Computed values

With r²SCAN, we obtain for an O atom (bonded to 1 In, 1 Ga and 2 Zn; 2.88 Å from the defect) at an O vacancy (charge +2; the missing O was bonded to 1 In, 2 Ga and 1 Zn; nearest metals In at 2.2 Å, Zn at 2.4 Å, Ga at 2.5 Å, Ga at 2.8 Å and In at 3.1 Å) in InGaZnO₄ (amorphous, quench rate = 3 K/ps) (remark: not checked against measurements; a learned potential made the glass; without the cell's charged background, about 0.2 eV higher per unit of positive charge; with the core hole its sign may differ) an initial-state O 1s binding-energy shift (relative to its element's mean in the defect-free film) of 0.73 eV and an initial-state O 1s binding-energy shift (relative to the same atom without the defect) of 0.28 eV.